Computed values

Task: estimate the DFT (r2SCAN) result for MgZnO2 (Pmc21) with Sb on 12.5% of the Mg sites (2.6×10²¹ cm⁻³) (ordered alloy, periodic array of neutral dopants, at the undoped r2SCAN lattice, site symmetry m, no spin-orbit coupling) (remark: not checked against measurements; the host is distorted throughout the cell; another form is close in energy, and other methods may prefer it).
Answer: mean energy of the minority-spin Sb p level in the conduction band (above the valence band edge) 4.60 eV, bottom of the minority-spin Sb p level in the conduction band (above the valence band edge) 3.69 eV, top of the minority-spin Sb p level in the conduction band (above the valence band edge) 6.33 eV, filling of the minority-spin Sb p level in the conduction band 0.0 % and share on Sb of the minority-spin Sb p level in the conduction band 39 %